Calculated properties

| compound | symmetry | system | method | result |
|---|---|---|---|---|
| SnNi2Sb | P-6m2 | - | MACE-MPA-0 (machine-learned potential) | shear modulus (VRH average) 50.88 GPa; isotropic Young's modulus in the Voigt–Reuss–Hill (VRH) scheme 131.4 GPa; elastic stiffness coefficient c11 163.3 GPa; elastic stiffness coefficient c12 91.92 GPa; elastic stiffness coefficient c13 66.90 GPa; elastic stiffness coefficient c33 169.3 GPa |
| NiCu | Pnma | (100) surface, 3.5 Å film | r2SCAN meta-GGA | computed bandgap 0.00 eV |
| Ga5AlN3As3 | P3m1 | - | DFT (PBEsol) | density of states within about 0.4 eV of the Fermi energy 0.113 states/eV per atom |
| Bi2In2Ba2P (010) | C2/m | thickness t = 10.8 Å | vdW-DF3-opt2 | computed bandgap 0.00 eV |
| Bi2Ni3Se2 | I213 | Ni_Se[0] center, cell size N_atoms = 28 | HSE06 hybrid DFT | density of states within about 0.4 eV of the Fermi energy 0.300 states/eV per atom |
| AuCaSrSi3 | Fmmm | Sr_Ca[0] center, cell size N_atoms = 24 | MS-B86bl | density of states within about 0.4 eV of the Fermi energy 0.203 states/eV per atom |
| InFe7CN | F-43m | - | DFT (PBEsol) | ΔH_mix relative to Fe7InN2 (Fm-3m) and Fe7InC2 (Fm-3m) -2.856 meV/atom; VRH Poisson's ratio 0.322; longitudinal sound velocity v_l (polycrystalline) 6.669 km s⁻¹; speed of sound (shear waves, polycrystal) 3.419 km s⁻¹; Debye temperature Θ_D from the average sound velocity 520.3 K |
| In4PtPd3 | Im-3m | - | HSE06 hybrid DFT | density of states within about 0.4 eV of the Fermi energy 0.297 states/eV per atom; max. Γ phonon freq. (computed cell) 168.1 cm^-1; ΔH_mix relative to PdIn (Pm-3m) and PtIn (Pm-3m) -6.955 meV/atom |